First-principles data

Calculations on interstitial Ge in amorphous Ta2O5 (charge 0, mean over cells' lowest sites) with r2SCAN (remark: this method missed its lab check; a learned potential made the glass) yield a first-neighbour distance of the Ge atom of 1.94 angstrom.